formula; system; theory; remark; quadrupole coupling C_Q of ⁶⁷Zn [MHz]
amorphous oxide of Ga and Zn in the atomic ratio 1:2; "Zn atom (bonded to 3 O and 1 H; to 4 O without the defect; 1.69 Å from the defect) at an O vacancy holding one H (charge -1; as H on metal; the missing O was bonded to 4 Zn; nearest metals Zn at 1.6 Å, Zn at 1.8 Å, Zn at 1.9 Å, Zn at 2.1 Å and Zn at 2.9 Å)"; LAK on r²SCAN geometries; "such values missed their lab check; a learned potential made the glass; it may ionize in a larger cell; metals trap two of the electrons, and in HSE06 such forms are almost never as stable as charge +1"; 20.0